Computed values

Zn4PtY5(110) slab [P4/mmm, tetragonal], t_film = 10.0 Å
functional: r²SCAN+SOC
density of states within about 0.2 eV of the Fermi level: 0.845 states/eV per atom

Y2Sb(110) slab [Pnma, orthorhombic], t_film = 7.6 Å
functional: r²SCAN
density of states within about 0.2 eV of the Fermi level: 1.120 states/eV per atom

Nb2Co3Zn2 [R-3m], (0001) surface, 12.6 Å film
functional: r²SCAN
density of states within about 0.2 eV of the Fermi level: 0.510 states/eV per atom
spin polarisation near the Fermi level: -4.19 %
largest spin moment on one atom: 1.450 μB

Al3Pt2Rh, (110) thin film, thickness ≈ 8 Å, Ru substituted for the outermost Al
functional: GGA-PBEsol
density of states within about 0.2 eV of the Fermi level: 0.958 states/eV per atom
spin polarisation near the Fermi level: -11.94 %
largest spin moment on one atom: 1.301 μB

AuPd4Nb5 [P4/mmm, tetragonal]
functional: GAM
density of states within about 0.2 eV of the Fermi level: 0.817 states/eV per atom

Sr2Sb2Te [I4/mmm]
functional: r²SCAN
remark: doubtful
density of states within about 0.2 eV of the Fermi level: 0.102 states/eV per atom

Au4PtSc5(110) slab [P4/mmm, tetragonal], t_film = 9.4 Å
functional: r²SCAN
remark: doubtful
density of states within about 0.2 eV of the Fermi level: 0.753 states/eV per atom

Sc4C2SSe [P-6m2, hexagonal]
functional: LDA
density of states within about 0.2 eV of the Fermi level: 0.100 states/eV per atom

CuPt3(10-10) slab [R-3m, rhombohedral], t_film = 4.7 Å
functional: N12
density of states within about 0.2 eV of the Fermi level: 1.421 states/eV per atom

GaFeMnV(110) slab [F-43m, cubic], t_film = 4.0 Å
functional: BEEF-vdW
remark: doubtful
density of states within about 0.2 eV of the Fermi level: 0.825 states/eV per atom
spin polarisation near the Fermi level: -23.22 %
largest spin moment on one atom: 3.281 μB

Hf3AuCu2Zn3 [P-62m], (10-10) surface, 12.0 Å film
functional: r²SCAN+SOC
density of states within about 0.2 eV of the Fermi level: 0.764 states/eV per atom

CaMgNi2In4 [Amm2], (010) surface, 6.3 Å film
functional: r²SCAN
density of states within about 0.2 eV of the Fermi level: 0.587 states/eV per atom